DFT results

DFT-PBEsol run on CaCu2Zn2 [I4/mmm] finished: V/N = 16.9 Å³/atom